Calculated properties

| compound | symmetry | functional | result |
|---|---|---|---|
| orthorhombic PbSrTi2O6 | Amm2 | DFT (PBE) | density 5.916 g/cm³; mean distance to the nearest neighbour 1.990 Å; lattice constant a 3.820 Å; lattice constant b 7.651 Å; lattice constant c 9.346 Å; mean distance from the Pb site to its 12 nearest neighbours 2.951 Å |
| orthorhombic Sr2BiTaO6 | Pmm2 | r2SCAN+rVV10 | density 6.667 g/cm³; mean distance to the nearest neighbour 2.089 Å; lattice constant a 3.966 Å; lattice constant b 7.723 Å; lattice constant c 5.376 Å; mean distance from the Sr site to its 6 nearest neighbours 2.679 Å |
| trigonal Cd5HgTe6 | P-3m1 | DFT (PBEsol) | density 7.809 g/cm³; mean distance to the nearest neighbour 2.998 Å; lattice constant a 4.237 Å; lattice constant c 20.91 Å; mean distance from the Te site to its 6 nearest neighbours 3.003 Å |
| orthorhombic Hf3VN4 | Imm2 | r2SCAN meta-GGA | density 12.29 g/cm³; mean distance to the nearest neighbour 2.190 Å; lattice constant a 3.054 Å; lattice constant b 10.77 Å; lattice constant c 5.278 Å; mean distance from the V site to its 6 nearest neighbours 2.181 Å |
| orthorhombic InAu3S2 | Pmma | DFT (PBEsol) | density 8.045 g/cm³; mean distance to the nearest neighbour 2.390 Å; lattice constant a 8.123 Å; lattice constant b 5.878 Å; lattice constant c 6.656 Å; mean distance from the S site to its first shell of neighbours 2.292 Å |
| orthorhombic Pb3SnTi2O9 | Pmm2 | r2SCAN meta-GGA | density 8.286 g/cm³; mean distance to the nearest neighbour 2.038 Å; lattice constant a 3.978 Å; lattice constant b 11.86 Å; lattice constant c 4.164 Å; mean distance from the Sn site to its 6 nearest neighbours 2.053 Å |
| Mg4SeTe3 | R3m | DFT (PBEsol) | density 3.686 g/cm³; mean distance to the nearest neighbour 2.702 Å; lattice constant a 4.462 Å; lattice constant c 43.82 Å; mean distance from the Mg site to its 4 nearest neighbours 2.737 Å |
| tetragonal Pb3Si | P-4m2 | DFT (PBEsol) | density 7.684 g/cm³; mean distance to the nearest neighbour 2.783 Å; lattice constant a 4.562 Å; mean distance from the Pb site to its 4 nearest neighbours 2.880 Å |